Within r2SCAN with HSE06 band edges, Tm on AlGaN2(0001) (remark: this method failed its lab check; 4f levels left out) is found to have an electron barrier of 1.53 eV and a hole barrier of 2.65 eV. the CrCo₂Ga/Ge (001) interface was studied in r2SCAN with HSE06 band edges (remark: this method failed its lab check), where its electron barrier equals 0.48 eV and its hole barrier equals 0.18 eV. a Ni (111)/InGaN₂ (010) [wurtzite (10-10)] Schottky contact was studied in r2SCAN+rVV10 with HSE06 band edges (remark: this method failed a lab check: a barrier's change between two metals on one substrate), where its electron barrier equals 0.12 eV and its hole barrier equals 1.48 eV. Within r2SCAN with HSE06 band edges, the Ni₂Si/Ge (110) interface is found to have an electron barrier of 0.55 eV and a hole barrier of 0.10 eV. the ZrSi/ZnS (110) interface was studied in r2SCAN with HSE06 band edges (remark: this method failed a lab check: a barrier's change between two contacts on one III–V crystal; this method failed a lab check: a barrier's change between two nitrides or other such compounds on Si or Ge), where its electron barrier equals 0.89 eV and its hole barrier equals 2.47 eV. Within r2SCAN with hybrid band edges, the 4H-SiC/Al₀.₇Hf₀.₃ON₀.₄₃ interface (remark: a learned potential made the glass; this method failed a lab check: barrier for electrons) is found to have an electron barrier of 0.367 eV. Al_Si at the Er₃Si₅(0001)/Si(111) interface (sheet concentration of 1.3×10¹⁴ atoms/cm²) was studied in r²SCAN (remark: an idealized interface; this method failed its lab check), where its electron barrier equals 0.33 eV and its hole barrier equals 0.45 eV. Pt3Sn(111) on NaF(001) (rock salt structure) was studied in r2SCAN+rVV10 with HSE06 band edges, where its electron barrier equals 4.19 eV. a Ta (110) coating on corundum-type In₂O₃ (011̄2) was studied in r2SCAN+rVV10 with HSE06 band edges (remark: the interface didn't stay intact), where its electron barrier equals -1.04 eV. the Zr₂Si/3C-SiC (001) interface was studied in r2SCAN with HSE06 band edges (remark: this method failed its lab check), where its electron barrier equals 0.54 eV and its hole barrier equals 1.68 eV. a Ti₃AlN (110)/CuBr (110) Schottky contact was studied in r2SCAN+rVV10 with HSE06 band edges (remark: this method failed a lab check: a barrier's change between two metals on one substrate), where its electron barrier equals 0.07 eV and its hole barrier equals 2.12 eV. the Y/ZnO (101̄0) interface was studied in r2SCAN with HSE06 band edges (remark: this method failed its lab check), where its electron barrier equals -0.05 eV and its hole barrier equals 2.55 eV.